r2SCAN meta-GGA predicts that an extra Sn atom in amorphous Zr2Al2O7 (charge +3, mean over cells' lowest sites) (remark: this method missed its lab check; a learned potential made the glass) has a distance from Sn to its nearest neighbor of 2.04 Å.
DFT (PBEsol) gives W-site Sn at an edge dislocation with b ∥ ⟨100⟩ in W (space group Im-3m) (slip vector ⟨100⟩ on (011), line sense along ⟨011⟩, one defect per 8.9 Å of dislocation length) a shortest bond length of Sn at the dislocation core of 2.65 Å, a q_Löwdin(Sn) at the dislocation core of -0.35 e, a core-centre distance of the minimum-energy site of 1.5 Å and an excess Voronoi volume of its most stable site in the clean dislocation core of 24.5 %.